First-principles data

gaseous Si(iPr)Cl3, name: trichloro(isopropyl)silane by ωB97M-V//ωB97X-D3(BJ) -> C 2p component of the MO emptied upon vertical ionization 45 %, Cl 3p component of the MO emptied upon vertical ionization 30 %, H 1s component of the MO emptied upon vertical ionization 15 %, Si 3p component of the MO emptied upon vertical ionization 5 %, RMS radius of the vertically ionized orbital 2.1 Å
In-Ga-Zn oxide (amorphous, 2:1:1 metal atomic ratio), Zn atom (bonded to 4 O; 2.56 Å from the defect) at interstitial H (charge +1; as a hydroxyl; nearest metals Zn at 2.6 Å, In at 2.6 Å, In at 2.6 Å, Zn at 3.0 Å and Ga at 3.0 Å) by HSE06 on r²SCAN geometries (remark: such values missed their lab check; a learned potential made the glass; the sign means little, as η is near 1) -> ⁶⁷Zn quadrupolar coupling constant C_Q 30.9 MHz
isolated Cu adatom on Cu(100) with 0.25 ML of Mg substituted into the surface layer by transition-state theory on r²SCAN+rVV10 (remark: not checked against measurements; the adatom is metastable, as it's lower once it enters or rearranges the surface; the added element's arrangement is assumed; the prefactor is assumed, and may be tenfold off) -> rate per path of the adatom exchange mechanism with a surface-layer atom at 25 °C 1.6e+06 s⁻¹, rate per path of the adatom exchange mechanism with a surface-layer atom at 100 °C 3.6e+07 s⁻¹, rate per path of the adatom exchange mechanism with a surface-layer atom at 250 °C 1.2e+09 s⁻¹, rate per path of the adatom exchange mechanism with a surface-layer atom at 400 °C 8.7e+09 s⁻¹
Si-N bond breaking by HF + H₃O⁺ (aqueous, SiO_xN_y cluster model Si(OSiH₃)(NH₂)₂-NHSiH₃), reactants plus 3 explicit H2O, preformed etchant complex conc. 1 M, associative mechanism by ωB97M-V/SMD//B3LYP-D4 (remark: this method missed its lab check; the change with temperature is unreliable; probably overstates the barrier, as another protonated group would leave first; ωB97M-V's Si-N barriers are far below those from measured etch rates) -> overall free-energy barrier ΔG‡ (80 °C, largest climb from the reactants or any earlier minimum) 20.1 kJ/mol, log10 of the Eyring rate constant per bond (s⁻¹) at 80 °C and 1 M preassociated etchant 9.9